## aqueous [HfCl4(OH)2]²⁻, octahedral, singlet
B3LYP-D4/C-PCM with no outer waters results
O-H bond distance (most positive H): 0.966 Å
ZPE: 71.8 kJ/mol
co-ordination number of the hafnium centre: 6

## LaF2(H2O)6⁺ (aq), triangular dodecahedron, spin multiplicity 1
B3LYP-D4/C-PCM with no outer waters results
O-H bond distance (most positive H): 0.970 Å
ZPE: 370.5 kJ/mol
co-ordination number of the lanthanum centre: 8

## aqueous [RuO2(H2O)4]²⁺, octahedral, triplet
B3LYP-D4/C-PCM with no outer waters results
O-H bond distance (most positive H): 0.977 Å
ZPE: 287.5 kJ/mol
co-ordination number of the ruthenium centre: 6

## aqueous [RuF(OH)(H2O)4]²⁺, octahedral, triplet
B3LYP-D4/C-PCM with no outer waters results
O-H bond distance (most positive H): 0.976 Å
ZPE: 319.7 kJ/mol
co-ordination number of the ruthenium centre: 6

## [NbOF(OH)2(H2O)2](aq), singlet with a distorted octahedral ligand arrangement
B3LYP-D4/C-PCM with no outer waters results
O-H bond distance (most positive H): 0.972 Å
ZPE: 207.2 kJ/mol
co-ordination number of the niobium centre: 6

## Bi(C6H4O2)(H2O)3⁺ (aq), roughly square pyramidal, singlet, ligand bound by 2 phenolic O; ligand, in any protonation state: catecholate
B3LYP-D4/C-PCM with no outer waters results
O-H bond distance (most positive H): 0.973 Å
ZPE: 415.0 kJ/mol
co-ordination number of the bismuth centre: 5

## aqueous [Sr(OH)2(H2O)6], distorted square antiprismatic, singlet
B3LYP-D4/C-PCM with no outer waters results
O-H bond distance (most positive H): 0.970 Å
ZPE: 422.9 kJ/mol
co-ordination number of the strontium centre: 8

## singly charged C2H6NO2 cation in the aqueous phase, singlet, protonated at O on N, amide N and carbonyl O; ligand, in any protonation state: acetohydroxamate
B3LYP-D4/C-PCM with no outer waters results
O-H bond distance (most positive H): 0.979 Å
ZPE: 236.6 kJ/mol